* BaSrCu2S3 (R3m, no. 160): DFT-r2SCAN magnetic moment 0.0 μB/atom
* CuAlSi2N4 (I-4, no. 82): DFT-r2SCAN magnetic moment 0.0 μB/atom
* ZnGaPO (P2, no. 3): r²SCAN+rVV10 magnetic moment 0.0 μB/atom
* Li2LaCu3Ru2O12 (Pn-3, no. 201): r²SCAN+U (remark: the magnetic order is undecided) magnetic moment 0.1 μB/atom